Q: What does r2SCAN meta-GGA give for a Zn atom (bonded to 4 O; 3.03 Å from the defect) at an O vacancy holding one H (charge -1; as H on metal; the missing O was bonded to 1 Ga and 3 Zn; nearest metals Ga at 1.5 Å, Zn at 1.7 Å, Zn at 1.8 Å, Zn at 2.0 Å and Ga at 3.3 Å) in amorphous Ga-Zn mixed oxide with a molar Ga-to-Zn ratio of 1:1 (remark: such values missed their lab check; a learned potential made the glass; metals trap two of the electrons, and in HSE06 such forms are almost never as stable as charge +1; the sign means little, as η is near 1)?
A: The ⁶⁷Zn quadrupole coupling constant (C_Q) is -22.9 MHz and the EFG asymmetry parameter η is 0.94.

Q: What does HSE06 on r2SCAN+rVV10 geometries give for the 180° domain wall on (21-30) in wurtzite Ga0.870Sc0.130N (an IDB* with a kink every 2½ cells, whose step moves those kinks, one random arrangement of 216 sites) (remark: not checked against measurements)?
A: The σ_DW is 283 mJ/m².

Q: What does RPA+rSE@PBEsol//r2SCAN+rVV10 give for SiH4 on β-Si3N4(0001) with 6.0 F and 6.0 NH per nm² (not dissociated, surface concentration 0.67E14 cm-2) (remark: not checked against measurements)?
A: The adsorption energy (negative if bound) is -0.24 eV.

Q: What does HSE06 hybrid DFT give for a stack of amorphous HfO2 and amorphous SiO2 between TiN(001) electrodes with 1.7 more O per nm² (interface 1 (with the amorphous HfO2)) (remark: one small model of the interface; this method failed its lab check)?
A: The n-type Schottky barrier height (metal Fermi level to oxide CBM) is 1.38 eV.

Q: What does RPBE//r2SCAN+rVV10 give for the removal of one surface atom as SiF4(g) on partially F-substituted Si(100)-(2×1):Cl (one Cl per dimer atom, 3.4 Cl nm⁻² exchanged for F) (surface area of 1.18 nm² per cell) (remark: not checked against measurements; an upper bound)?
A: The E_rem, lowest value among the sites found, any ligands sourced from the surface is 4.09 eV.

Task: estimate the HSE06 + Boltzmann transport with a constant mean free path result for B2 PdAl (r2SCAN-optimized geometry) (remark: the same calculation in r2SCAN missed its lab check).
Answer: effective carrier density derived from the magnitude of the averaged Hall coefficient at 295 K 9.52 ×10²² cm⁻³ and 295 K Hall mobility per nm of MFP 0.809 cm²/(V s)

Q: What does DD-r2SCAN give for copper at an interstitial site (Cu_{i}) in monoclinic HfO2 [P21/c] (total magnetic moment 1 μB for q = 0 and 0 μB for q = -1) (remark: one charge is never the lowest (negative U); the host also self-traps holes; such values missed their lab check)?
A: The vertical photoluminescence energy for hole capture at charge -1 is 4.22 eV and the vertical optical ionization energy, hole to the valence band, initial charge state 0 is 6.24 eV.

Q: What does transition-state theory on r2SCAN+rVV10 give for the reaction Ru(tmm)(CO)3 → Ru(tmm)(CO)2* + CO* (with further changes of bonds; Ru(tmm)(CO)3 = tricarbonyl(trimethylenemethane)ruthenium) on bare C54-TiSi2(001) (1.57 nm² cell, gas at 10 Pa) (remark: this method missed its lab check on sticking probabilities; a higher saddle may lie on the way; other bonds change too; the slab has a lower form; with estimated vibrations)?
A: The log10 of the prefactor of the reaction from the adsorbed state in s⁻¹ at 250 °C is 14.7 and the decadic logarithm of the rate coefficient in s⁻¹ for reaction out of the adsorbed state at 250 °C is 8.0.

Task: estimate the HSE06 on r2SCAN geometries result for substitutional Si on the As site at the Ga-core 90° Shockley partial in GaAs [F-43m] (Burgers vector 1/6⟨112⟩, line along ⟨110⟩, glide plane (111), core structure: glide set, with the double-period reconstruction, one defect per 16.0 Å of line) (remark: the same calculation in r2SCAN missed its lab check in Si; includes the potential of a charged line, which depends on the cell).
Answer: defect–dislocation interaction energy at E_F = E_g/2 above the VBM, attraction counted as positive, charge +1 at the core and -1 in bulk 0.13 eV and binding energy to the dislocation in charge state -1 (positive = attractive) 0.02 eV

Task: estimate the DFT (PBEsol) result for tantalum at a Σ5 (001) twist boundary in body-centered cubic molybdenum (1.01 solute atoms/nm²) (remark: the same calculation in r2SCAN missed its lab check).
Answer: ΔE_seg of the lowest-energy segregation site vs. the most stable bulk Mo site (negative = favourable) -0.04 eV

Q: What does r2SCAN meta-GGA give for the Σ33 (441)[1-10] symmetric tilt grain boundary in fcc Rh (remark: this method missed its lab check; a lower structure may exist; may depend on the cell's size)?
A: The γ_GB is 1.396 J m-2 and the interfacial excess volume per unit area is 0.23 Å.

Task: estimate the LAK + Boltzmann transport with a constant mean free path result for ReAl12 [Im-3] (r2SCAN structure) (remark: the same calculation in r2SCAN missed its lab check).
Answer: effective carrier density derived from the magnitude of the averaged Hall coefficient at 295 K 0.667 ×10²² cm⁻³ and 295 K Hall mobility per nm of MFP 3.92 cm²/(V s)